First-principles data

calcium peroxide (space group I4₁/amd, no. 141)
functional: PET-MAD-S 1.6 (machine-learned potential)
relative energy vs. the Immm polymorph: 825.1 meV per atom